Calculated properties

1. freestanding (101)-oriented Hf0.5Zr0.5O2 thin film 8 cation layers thick, cut from the ferroelectric orthorhombic Pca2_1 phase, polar axis c, Hf and Zr in alternate planes, at -1.5% biaxial strain, with 1 × (OH⁻ added on the positive face and H⁺ added on the negative face) per 36 Å² cell: r²SCAN+rVV10 (remark: not checked against measurements) mean bond length in cation layer 7 (counted from the polarization's positive face) 2.122 Å, mean bond length in cation layer 8 (counted from the polarization's positive face) 2.067 Å
2. freestanding (001)-oriented HfO2 thin film 12 cation layers thick, cut from the ferroelectric orthorhombic Pca2_1 phase, spontaneous polarization along c, positive termination gains 1 F⁻ and negative termination has 1 O swapped for F, both per 26 Å²: r²SCAN+rVV10 (remark: not checked against measurements) mean bond length in cation layer 7 (counted from the polarization's positive face) 2.131 Å, mean bond length in cation layer 8 (counted from the polarization's positive face) 2.131 Å, mean bond length in cation layer 9 (counted from the polarization's positive face) 2.131 Å, mean bond length in cation layer 10 (counted from the polarization's positive face) 2.132 Å, mean bond length in cation layer 11 (counted from the polarization's positive face) 2.133 Å, mean bond length in cation layer 12 (counted from the polarization's positive face) 2.086 Å